DFT results

## amorphous gallium zinc oxide with an atomic Ga:Zn ratio of 2:1, O atom (bonded to 1 Ga and 2 Zn; 3.07 Å from the defect) at an O vacancy (charge 0; the missing O was bonded to 2 Ga and 1 Zn; nearest metals Ga at 1.5 Å, Ga at 1.6 Å, Zn at 1.6 Å, Zn at 3.7 Å and Ga at 3.8 Å)
LAK on r2SCAN geometries results
remark: such values missed their lab check; a learned potential made the glass; the sign means little, as η is near 1
¹⁷O quadrupolar coupling constant C_Q: 3.51 MHz

## amorphous In-Ga-Zn-O (In:Ga:Zn = 2:3:1), O atom (bonded to 2 In and 1 Zn; 2.86 Å from the defect) at an O vacancy holding one H (charge -1; as H on metal; the missing O was bonded to 3 In; nearest metals In at 1.8 Å, In at 2.3 Å, In at 2.5 Å, Zn at 2.9 Å and Ga at 3.0 Å)
LAK on r2SCAN geometries results
remark: such values missed their lab check; a learned potential made the glass; metals trap two of the electrons, and in HSE06 such forms are almost never as stable as charge +1
¹⁷O quadrupolar coupling constant C_Q: 5.84 MHz